Simulation summary

| Compound | Symmetry | Case | Method | Result |
|---|---|---|---|---|
| AgCuAu3Sn3 | No. 156 | (10-10) biaxial strain, ε = -1.5% | PBEsol | volume 21 Å³/atom |
| Sr2Ga2Bi | Cmmm | - | PBEsol | density of states within about 0.2 eV of the Fermi level 0.584 states/eV per atom; shear modulus (Hill average) 19.84 GPa; Young's modulus (Hill average) 50.78 GPa; Poisson's ratio (Hill average) 0.280; longitudinal speed of sound in a polycrystal 3.257 km/s; transverse speed of sound in a polycrystal 1.801 km/s |
| Li7Au2 | P-31m | - | r2SCAN | density of states within about 0.2 eV of the Fermi level 0.314 states/eV per atom |
| L12 TiAl3 | - | - | PBEsol+DMFT | largest lasting moment of a d shell in the paramagnet 0.188 μB; largest instantaneous moment of a d shell 1.657 μB; mass enhancement of the quasiparticles 1.135 |
| RbHgNO3Cl2 | No. 194 | - | SevenNet-l3i5 (machine-learned potential) | bulk modulus 15 GPa |
| HgGaSe2 | No. 140 | under 8 GPa pressure | optB88-vdW | density of states within about 0.2 eV of the Fermi level 0.367 states/eV per atom |
| Ag2AlGaSe4 | No. 82 | - | PBEsol | mean electron effective mass 0.08 m_e |
| ordered In0.5Al0.5Te | No. 62 | - | PBEsol | bulk modulus 20 GPa |